Calculated properties

| Formula | Case | Theory | Remark | Result |
|---|---|---|---|---|
| gaseous YH(OiPr)2 | name: hydridodiisopropoxoyttrium | B2GP-PLYP-D3(BJ)//ωB97X-D3(BJ) | not checked against measurements | vertical IE 8.61 eV; adiabatic ionization potential with rearrangement of the cation 7.03 eV; EA_vert 0.28 eV; adiabatic EA 0.57 eV; vertical electron detachment energy of the anion 0.73 eV |
| gaseous VCl3(NiPr2) | name: trichloro(diisopropylamido)vanadium | PBE0-D3(BJ)//ωB97X-D3(BJ) | not checked against measurements | vertical IE 8.27 eV; EA_vert 2.26 eV; adiabatic EA 2.78 eV; vertical electron detachment energy of the anion 3.11 eV |
| gaseous MoO2(NH2)(iPr-amd) | name: amido(N,N'-diisopropylacetamidinato)dioxomolybdenum | B2GP-PLYP-D3(BJ)//ωB97X-D3(BJ) | not checked against measurements | vertical IE 7.91 eV; adiabatic ionisation energy 7.66 eV; EA_vert -0.40 eV; adiabatic EA 0.72 eV; vertical electron detachment energy of the anion 1.52 eV |
| gaseous Pt(CO)2(py) | name: dicarbonyl(pyridine)platinum | PBE0-D3(BJ)//ωB97X-D3(BJ) | not checked against measurements | vertical IE 7.91 eV; adiabatic ionisation energy 7.01 eV; EA_vert 0.40 eV; adiabatic electron affinity for forming the anion as weakly bound fragments 0.81 eV; E(neutral) − E(anion) at the optimised anion geometry (weakly bound fragments) 1.52 eV |
| gaseous V(tBu)Cl3 | name: (tert-butyl)trichlorovanadium | ωB97M-V//ωB97X-D3(BJ) | not checked against measurements | vertical IE 8.69 eV; adiabatic ionization potential with rearrangement of the cation 7.95 eV; EA_vert 2.65 eV; adiabatic electron affinity (rearranged anion) 3.34 eV; vertical electron detachment energy of the rearranged anion 3.80 eV |
| gaseous BH2(NiPr2) | name: (diisopropylamino)borane | CCSD(T)//ωB97X-D3(BJ) | - | vertical IE 9.22 eV |